First-principles data

crystal; symmetry; case; method; energy relative to the unstrained cell [meV/atom]; mean in-plane stress, positive in tension [GPa]
zinc oxide (ZnO); F-43m; +4.5% biaxial strain parallel to (111); Tersoff (force field); 31.63; 8.622
α-Ti; P63/mmc; -1.6% biaxial strain in the (0001) plane; MEAM (force field); 5.690; -3.343